Simulation summary

Q: What does rev-vdW-DF2 give for La2CdH2 [I4/mmm]?
A: The formation energy from the elements is -0.5 eV/atom.

Task: estimate the r²SCAN+rVV10 result for Rb4Bi2O5 [P21/m].
Answer: formation energy from the elements -1.5 eV/atom

Q: What does r²SCAN+rVV10 give for Cs2GeBrCl3 [Cm]?
A: The formation energy from the elements is -1.7 eV/atom.

Q: What does r2SCAN meta-GGA give for orthorhombic Rb<sub>6</sub>SeI [Amm2]?
A: The formation energy from the elements is -0.8 eV/atom.

Task: estimate the r2SCAN meta-GGA result for trigonal LiTi<sub>2</sub>Ru<sub>3</sub> [P-3m1].
Answer: formation energy from the elements -0.4 eV/atom

Q: What does vdW-DF3-opt2 give for hexagonal SnTaS<sub>2</sub> [P6<sub>3</sub>/mmc]?
A: The formation energy from the elements is -0.9 eV/atom.

Measurements on AlO(OH) (boehmite, Cmcm) find a formation enthalpy of -996.4 kJ/mol (298.15 K).
Q: What does r²SCAN+rVV10 give for delta-aluminum oxide hydroxide [Pmn2<sub>1</sub>]?
A: The formation energy from the elements is -2.5 eV/atom.

Task: estimate the r2SCAN meta-GGA result for hexagonal HfZr [P-6m2].
Answer: formation energy from the elements 0.0 eV/atom

Q: What does r2SCAN meta-GGA give for hexagonal NaCuS [P6<sub>3</sub>/mmc]?
A: The formation energy from the elements is -0.8 eV/atom.

Task: estimate the r2SCAN meta-GGA result for LaCoGe2 [Cmcm].
Answer: formation energy from the elements -0.6 eV/atom

Q: What does r2SCAN meta-GGA give for orthorhombic Pd<sub>5</sub>TlP<sub>3</sub> [Cmcm]?
A: The formation energy from the elements is -0.4 eV/atom.

Task: estimate the r2SCAN meta-GGA result for cubic Lu<sub>3</sub>In<sub>3</sub>SiF<sub>22</sub> [Fm-3m].
Answer: formation energy from the elements -3.5 eV/atom